Calculated properties

## Fm-3m KF(100) grown on Fd-3m La2Hf2O7(110)
r²SCAN+rVV10 results
work of separation: 0.660 J/m²
shortest distance across: 2.17 Å
interface dipole: -1.12 eV